H2S adsorbed on bare C(100)-(2×1), symmetric-dimer reconstruction, molecular adsorption, coverage 0.99 nm⁻²
functional: r2SCAN+rVV10
remark: a lower magnetic state wasn't used; at best metastable, as a reacted form is lower in r2SCAN+rVV10
shortest nonbonded distance from adsorbate S to surface C: 3.17 Å
largest change in S-H bond length on adsorption: 0.003 Å

SiCl3CH3* dissociation to CH3* + SiCl3* on CoSi2(111)-Si
functional: rev-vdW-DF2
remark: this method missed its lab check; a structure isn't fully relaxed
activation barrier from the adsorbed reactant: 2.00 eV
energy of the transition state relative to the gas-phase reactant: 1.59 eV

parallel bilayer of MgCl2 on H-MoTe2 in AbA CaB stacking, stacking notation starts at the bottom, capitals mark anions, common in-plane lattice imposed on the layers
functional: HSE06 on r2SCAN+rVV10 geometries
remark: not checked against measurements
valence band maximum relative to the vacuum above (at K): -5.096 eV
share of the valence band maximum on layer 1 from the bottom: 100 %
share of the valence band maximum on layer 2 from the bottom: 0.00 %
conduction band minimum relative to the vacuum above (at K): -3.653 eV
share of the conduction band minimum on layer 1 from the bottom: 100 %
share of the conduction band minimum on layer 2 from the bottom: 0.00 %

interstitial F in amorphous In-Ga oxide (In:Ga = 1:2), at a site where it rests at charge -1 as a fluoride ion, with F bonded to Ga at 1.87 Å, Fermi level at the conduction band minimum, against ½F2
functional: DD-PBE0
remark: a learned potential made the glass; not checked against measurements; one site in one model
formation energy (charge -1): -3.60 eV

single Cd atom inserted into an organosilicate glass network (SiCOH) with a 2:3 ratio of methyl groups to Si atoms, defect charge +1, EF at mid-gap, mean over cells (lowest-energy site in each)
functional: r2SCAN+rVV10 on r2SCAN geometries
remark: not checked against measurements; the glass is a bond-switching model
solution energy (against bulk Cd): 1.94 eV
solution energy (against a free Cd atom): 0.61 eV

F on Se's site beside a vacancy of Se in the same plane in free-standing monolayer 2H-WSe2
functional: r2SCAN+rVV10
remark: the same atoms are lower as another defect; a lower bound, as the guest's own compounds aren't counted; not checked against measurements
formation energy when neutral (W-rich, with F from F2 gas): 0.54 eV
formation energy when neutral (Se-rich, with F from F2 gas): 2.16 eV

bare WC(0001), ending in W, MoOCl4 adsorbed, in-plane cell area 0.88 nm²
functional: RPBE//r2SCAN+rVV10
remark: not checked against measurements
molecular adsorption energy (negative if bound): -1.51 eV

dissociative attachment (e + SeCl → Se + Cl⁻, gas phase)
functional: r2SCAN-D4//ωB97X-D3(BJ)
remark: not checked against measurements
thermochemical threshold energy at 0 K: -0.72 eV

SiI3CH3* dissociation into CH3* + SiI3* on the silicon-terminated (210) surface of TiSi (b < c < a setting)
functional: RPBE//rev-vdW-DF2
remark: an adsorbate has partly split; only an estimate, as no saddle converged; further bonds break past the saddle
activation barrier from the adsorbed reactant: 1.50 eV

elemental silicon-I, In_Si–Na_i, minimum-energy configuration at every charge state
functional: DFT-HSE06
lowest principal value of the elastic dipole (positive if it expands the crystal) (charge 0): 14.3 eV
middle principal value of the elastic dipole (positive if it expands the crystal) (charge 0): 14.3 eV
highest principal value of the elastic dipole (positive if it expands the crystal) (charge 0): 16.7 eV

4H-carborundum (P6_3mc), C_Si–N_C, 4H polytype, charge +1, Cs symmetry, local vibrational mode: the 3rd highest of 3, mostly of atoms other than the defect's C and N, in a phonon gap
functional: DFT-r2SCAN
remark: its lab check passed, but had no case like this
harmonic wavenumber: 646 cm-1

gas-phase dissociative ionization e⁻ + AlH2(OEt) → AlH(OEt)⁺ + H + 2 e⁻
functional: B2GP-PLYP-D3(BJ)//ωB97X-D3(BJ)
remark: not checked against measurements
thermochemical threshold energy at 0 K: 10.20 eV

clean (0001) surface of ruthenium, Si atom (in H3NSi3; bonded to H and N, and to 3 Ru of the surface) of reacted trisilylamine (split into H6NSi3 (on Ru) and 3 × H (on Ru)), at a coverage of 0.99/nm²
functional: PBEsol ΔSCF on r2SCAN+rVV10 geometries
remark: its lab check passed, but had no case like this; other products may be lower
core-level Si 2p3/2 binding energy (from the Fermi level, calibrated to one measured line): 100.05 eV

amorphous In-Zn-O with In:Zn = 1:3, O atom (bonded to 2 In and 2 Zn; 3.18 Å from the defect) at an O vacancy (charge 0; the missing O was bonded to 1 In and 3 Zn; nearest metals Zn at 1.7 Å, Zn at 1.8 Å, In at 2.0 Å, Zn at 2.4 Å and In at 3.3 Å)
functional: DFT-r2SCAN
remark: such values missed their lab check; a learned potential made the glass
quadrupole coupling C_Q of ¹⁷O: -1.45 MHz
field-gradient asymmetry η: 0.84

amorphous In-Ga-Zn oxide (In:Ga:Zn = 4:2:3), O atom (of a hydroxyl; neighbours In at 2.24 Å (which has 5 O), In at 2.26 Å (6 O), In at 2.32 Å (6 O); H at 0.984 Å; 0.98 Å from the defect) at interstitial H (charge -1; as a hydroxyl; nearest metals In at 2.3 Å, Zn at 2.5 Å, In at 2.6 Å, Zn at 2.8 Å and In at 2.9 Å)
functional: HSE06 ΔSCF on r2SCAN geometries
remark: a learned potential made the glass; metals trap two of the electrons, and in HSE06 such forms are almost never as stable as charge +1; includes a lasting rearrangement of the glass; without the cell's charged background, about 0.2 eV higher per unit of positive charge
core-level O 1s binding-energy shift (relative to its element's mean in the defect-free film): 1.14 eV

cubic dysprosium sesquioxide, Mg_Dy defect, at the 8a Wyckoff position with 6 O nearest neighbours, average distance 2.28 Å
functional: r2SCAN with HSE06 band edges
remark: a further charge may be stable; this method missed its lab check
highest stable charge: 1 e
lowest stable charge: -1 e